Calculated properties

| compound | symmetry | theory | result |
|---|---|---|---|
| B4 Cu1 Li6 O10 | P-1, No. 2 | HSE06 | high-frequency dielectric constant 2.58; n 1.61; linear birefringence 0.156; optical reflectivity at photon energies below E_g 0.054; high-frequency polarizability α_∞ 16.4 Å³ per formula unit |
| Gd2NiO4 | I4/mmm | HSE06 | high-frequency dielectric constant 4.65; n 2.16; linear birefringence 0.103; optical reflectivity at photon energies below E_g 0.134; high-frequency polarizability α_∞ 11.3 Å³ per formula unit |
| Au1 Na3 S2 | R-3c, No. 167 | HSE06 | high-frequency dielectric constant 3.87; n 1.97; linear birefringence 0.368; optical reflectivity at photon energies below E_g 0.106; high-frequency polarizability α_∞ 16.2 Å³ per formula unit |
| Mg2HgCdSe4 | I-42m | r²SCAN and r²SCAN+rVV10 | high-frequency dielectric constant 5.85; ionic dielectric constant 4.24; n 2.42; linear birefringence 0.040; optical reflectivity at photon energies below E_g 0.172; high-frequency polarizability α_∞ 32.2 Å³ per formula unit |
| As2 Ge1 K2 | Ibam, No. 72 | HSE06 | high-frequency dielectric constant 5.92; n 2.43; linear birefringence 0.629; optical reflectivity at photon energies below E_g 0.174; high-frequency polarizability α_∞ 22.4 Å³ per formula unit |
| Ag2 Ba2 Se3 | C2/m, No. 12 | r²SCAN and r²SCAN+rVV10 | high-frequency dielectric constant 6.47; ionic dielectric constant 7.15; n 2.54; linear birefringence 0.089; optical reflectivity at photon energies below E_g 0.190; high-frequency polarizability α_∞ 30.3 Å³ per formula unit |
| Co1 Li1 N2 Sr2 | P4_2/mnm, No. 136 | HSE06 | high-frequency dielectric constant 5.71; n 2.39; linear birefringence 0.081; optical reflectivity at photon energies below E_g 0.168; high-frequency polarizability α_∞ 15.5 Å³ per formula unit |
| N1 Na1 O1 | P2_1/c, No. 14 | r²SCAN | high-frequency dielectric constant 2.51; ionic dielectric constant 4.41; n 1.58; linear birefringence 0.168; optical reflectivity at photon energies below E_g 0.051; high-frequency polarizability α_∞ 2.77 Å³ per formula unit |